- PdNi6 [No. 12]: DFT (r2SCAN) D(E) averaged from about 0.2 eV below to about 0.2 eV above EF 1.278 states/eV per atom, electron spin polarization in an energy window around EF -77.81 %, maximum local spin moment 0.789 Bohr magnetons
- W2FeB2 [No. 127]: LAK D(E) averaged from about 0.2 eV below to about 0.2 eV above EF 0.411 states/eV per atom, electron spin polarization in an energy window around EF 16.99 %, maximum local spin moment 2.450 Bohr magnetons
- SnTe3 [No. 59]: hybrid DFT (HSE06) (remark: doubtful: it includes the strain energy of another functional's geometry) heat of formation 0.00 eV/atom
- C7H9NO6S [No. 2]: r²SCAN+D3(BJ) lowest q = 0 optical phonon frequency ν_opt (minus sign if imaginary) 52.46 cm-1
- Rb3OsS4 [I4/mmm]: DFT-PBEsol D(E) averaged from about 0.2 eV below to about 0.2 eV above EF 0.723 states/eV per atom, electron spin polarization in an energy window around EF 30.87 %, maximum local spin moment 0.405 Bohr magnetons
- Li2GeSe3 [No. 8]: hybrid DFT (HSE06) calculated energy gap 0.74 eV
- Al2Se3 [I41md]: TASK directionally averaged hole effective mass (harmonic mean) 0.711 m_0
- CaScPd2As2 [P-3m1], on the lattice of CaLaPd2As2: PBEsol+SOC calculated energy gap 0.00 eV
- LaYNi4Ga2 [No. 187]: DFT (r2SCAN) V/N 17.3 Å³/atom
- RbYSe2 [No. 166]: hybrid DFT (HSE06) (remark: doubtful: it includes the strain energy of another functional's geometry) heat of formation -1.97 eV/atom
- Ni4CuAgIn6 [No. 10]: PET-OMat-S (machine-learned potential) bulk modulus B0 90 GPa
- FrK2Hg3Sb2 [No. 166]: DFT (r2SCAN) V/N 35.0 Å³/atom
- Cs2CoF5 [P4/mmm]: MS1 D(E) averaged from about 0.4 eV below to about 0.4 eV above EF 0.405 states/eV per atom, maximum local spin moment 3.162 Bohr magnetons
- C6H4N2O4 [No. 14], at p = 1.5 GPa: HISS electron effective mass m* 2.03 m_0
- TiCrAs [No. 189]: DFT (r2SCAN) heat of formation -0.57 eV/atom
- La2YLi3O6 [No. 12]: BLYP electron effective mass m* 0.55 m_0